crystal & symmetry & system & method & remark & result \\
\hline
Ni$_2$Au$_2$In & C2/c, #15 & lead replacing indium (PbIn), 1 in 6 & vdW-DF2 & doubtful: it includes the strain energy of another functional's geometry & substitution energy E$_{sub}$ 0.77 eV \\
TaCo (10$\bar{1}$0) & P6$_3$/mmc, #194 & 8.6 Å film & mBEEF & - & N(E) within ~0.2 eV of E$_F$ 1.115 states/eV per atom \\
U$_2$PtC$_2$ (110) & I4/mmm, #139 & 9.8 Å film & r2SCAN & - & N(E) within ~0.2 eV of E$_F$ 0.948 states/eV per atom; spin polarization around the Fermi energy 59.76 %; maximum site-projected spin moment 1.768 μ_B \\
Y$_2$Pd$_6$B & R$\bar{3}$m, #166 & - & r2SCAN & - & E$_f$ -0.86 eV/atom \\
HfTi$_3$O$_8$ & Cm, #8 & antimony replacing titanium (SbTi) (site 2 of 3), 1 in 9 & HISS & - & calculated widest band gap in the vicinity of the Fermi level 4.389 eV; calculated ε(lowest unoccupied) − ε(highest occupied) 0.028 eV; cell spin magnetic moment 1 μ_B; maximum site-projected spin moment 0.169 μ_B \\
Nb$_3$B$_2$ & P4/mbm, #127 & sulfur replacing boron (SB), 1 in 12 & PBEsol & - & substitution energy E$_{sub}$ -0.03 eV \\
In$_2$SiS$_3$ & P$\bar{1}$, #2 & - & rVV10 & - & volume per atom 26.2 A^3/atom \\
Sr2Ag2ZrSe4S & Cm & - & PBEsol & - & calculated energy gap 0.00 eV \\
BaIrGe & P4/nmm & - & r2SCAN+SOC & - & N(E) within ~0.2 eV of E$_F$ 0.626 states/eV per atom \\
Rb$_4$IrO$_4$ & I4/m, #87 & - & evGW@r2SCAN & not the ground state & calculated widest band gap in the vicinity of the Fermi level 3.707 eV; calculated ε(lowest unoccupied) − ε(highest occupied) 3.707 eV \\
FrZnAs & P6$_3$/mmc, #194 & cadmium replacing zinc (CdZn), 1 in 8 & r2SCAN & - & a-axis length 4.303 Å; c-axis lattice parameter 12.12 Å; ⟨d⟩ from the doped site to its 3 NNs 2.589 Å; per-atom volume change ΔV/V$_0$ 1.872 % \\
Rb2MgCrH6 & P-3m1 & - & PBEsol & - & E$_f$ -0.18 eV/atom \\
MgYAu$_4$Zn$_2$ & R$\bar{3}$m, #166 & - & MACE-MPA-0 (machine-learned potential) & - & C44 20.46 GPa; polycrystalline Poisson's ratio ν (Hill average) 0.388; longitudinal sound velocity v$_l$ (polycrystalline) 2.885 km s⁻¹; transverse sound velocity v$_t$ of the polycrystalline aggregate 1.234 km s⁻¹; Θ$_D$ (elastic) 156.3 K \\
SrCaGeO$_4$ & Cmcm, #63 & - & WC & doubtful: it includes the strain energy of another functional's geometry & energy of mixing ΔE$_{mix}$ (reference states: Ca$_2$GeO$_4$ and Sr$_2$GeO$_4$, both in space group I4/mmm) 13.31 meV per atom \\
WRhPt (100) & I4mm, #107 & 5.5 Å film & r2SCAN & - & N(E) within ~0.2 eV of E$_F$ 1.109 states/eV per atom \\
Be$_2$Zn$_3$SSe$_4$ & Cm, #8 & neutral sulfur self-interstitial ($\mathrm{S_{i}}$), 30-atom cell & evGW0@r2SCAN & - & calculated widest band gap in the vicinity of the Fermi level 3.692 eV; calculated ε(lowest unoccupied) − ε(highest occupied) 3.692 eV \\
Ti$_4$Sb$_4$Te$_3$Se & C2, #5 & - & PBEsol & - & N(E) within ~0.4 eV of E$_F$ 0.304 states/eV per atom; energy of mixing ΔE$_{mix}$ (reference states: TiSbTe and TiSbSe, both in space group Immm) 11.49 meV per atom \\
CrIr$_5$ & - & (10$\bar{1}$0) surface slab, about 12 Å thick ({11-20} on the underlying hexagonal axes) & LDA & - & work function φ 4.81 eV \\
Mg$_3$La$_3$PdIn$_2$ (10$\bar{1}$0) & P$\bar{6}$2m, #189 & 19.8 Å film & r2SCAN & - & N(E) within ~0.2 eV of E$_F$ 0.983 states/eV per atom \\
ZnAuAg$_3$ & Cm, #8 & - & HSE12s & - & calculated energy gap 0.00 eV \\
Y$_3$Si & - & (010) surface slab, about 14 Å thick, with La for the outermost Y & PBEsol & - & mean nearest-neighbour (NN) spacing 2.918 Å; thickness between the outermost atoms 12.64 Å; substituent–host nearest-neighbor distance in the film 2.953 Å \\
TaSiTe & P4/nmm, #129 & neutral silicon-on-tantalum antisite defect (SiTa), 24-atom cell & HSE06 & - & N(E) within ~0.4 eV of E$_F$ 0.322 states/eV per atom \\
Sr2Bi2O5 & Pnma & Si substituting for Bi (site 2 of 2), 1 in 8 & PBEsol & doubtful & substitution energy E$_{sub}$ -2.66 eV \\
Sc$_2$BiSbO$_8$ & Cmmm, #65 & - & LDA & doubtful & average high-frequency dielectric constant 5.362; directionally averaged long-wavelength refractive index 2.316 \\